| compound | system | method | remark | result |
|---|---|---|---|---|
| aminated monoclinic HfO2(001) with 3.8 × 10¹⁴ cm⁻² bridging NH2 and 3.8 × 10¹⁴ cm⁻² bridging OH | reaction Hf(NMe2)4 → HfC8H24N4(H)* (in which the surface's O-H bond parts, with what it took from the surface in brackets; Hf(NMe2)4 = tetrakis(dimethylamido)hafnium), 1.06 nm² surface unit cell | HSE06-D3(BJ)//r²SCAN+rVV10 | not checked against measurements; the slab has a lower form | ΔE_rxn (separated reactants → adsorbed products, surface annealed) -2.11 eV |
| (101)-oriented α-cristobalite SiO2 capped with 4.9 Cl atoms per nm² of surface | methoxo(methyl)bis(methylcyclopentadienyl)hafnium adsorbed, 1.63 nm² surface unit cell | optB88-vdW//r²SCAN+rVV10 | not checked against measurements | adsorption energy for molecular (undissociated) adsorption, negative if favourable -0.87 eV |
| bare TiN(100) | Mo(CO)6 adsorbed on a full inhibitor layer of octylphosphonic acid (bound by OctPO3H2 → PC8H18O3* + ½ H2; 5.0 per nm²), 1.78 nm² cell | transition-state theory on optB88-vdW//r²SCAN+rVV10 | not checked against measurements; with estimated vibrations | Arrhenius activation energy of molecular desorption at 250 °C 0.46 eV; log10 of the molecular desorption rate constant in s⁻¹ at 150 °C 10.9; log10 of the molecular desorption rate constant in s⁻¹ at 250 °C 12.0; log10 of the molecular desorption rate constant in s⁻¹ at 350 °C 12.7 |
| bare copper(111) | reaction Mo(PhEt)2 → C16H19Mo* + H* (by C-H scission; Mo(PhEt)2 = bis(ethylbenzene)molybdenum), lateral cell area 1.48 nm², under 10 Pa of gas | transition-state theory on rev-vdW-DF2//r²SCAN+rVV10 | this method missed its lab check on sticking probabilities; a structure isn't fully relaxed; the path was followed in a higher electronic state; the saddle may be that of another motion; with estimated vibrations | log10 of the reaction probability at 250 °C -7.6 |
| bare W(110) | WF6 adsorbed on a full inhibitor layer of acetic acid (bound by AcOH → C2H3O2* + ½ H2; 7.4 per nm²), less one molecule per cell,, 1.48 nm² cell | rev-vdW-DF2//r²SCAN+rVV10 | not checked against measurements; the adsorbed precursor is ionized, so this holds only at about one per cell | adsorption energy for molecular (undissociated) adsorption, negative if favourable -0.99 eV |
| bare ruthenium(0001) | reaction SiH2(NEt2)2 → C8H21N2Si* + H* (by C-H scission; SiH2(NEt2)2 = bis(diethylamino)silane) at a full inhibitor layer of butanethiol (bound by BuSH → C4H9S* + ½ H2; 5.7 per nm²), lateral cell area 1.57 nm², under 10 Pa of gas | transition-state theory on optB88-vdW//r²SCAN+rVV10 | not checked against measurements; a higher saddle may lie on the way; an unconfirmed saddle; assumes that the H is carried off; the inhibitors move aside, over an unknown barrier; with estimated vibrations | log10 of the net rate per site in s⁻¹ at 150 °C, for this reaction in the absence of competing ones -31.0; log10 of the net rate per site in s⁻¹ at 250 °C, for this reaction in the absence of competing ones -25.8; log10 of the net rate per site in s⁻¹ at 350 °C, for this reaction in the absence of competing ones -22.2 |